Computed values

Task: estimate the PET-OMat-S (machine-learned potential) result for a V_C[0] center (next to 6 Ta) in NbTa2C3 in P-3m1 (24-atom cell, from the pure elements).
Answer: defect formation energy 0.31 eV

Task: estimate the SevenNet-0+D3(BJ) (machine-learned potential) result for a neutral H interstitial in SrHfO3 in Pnma (40-atom cell, from the pure elements).
Answer: defect formation energy 1.81 eV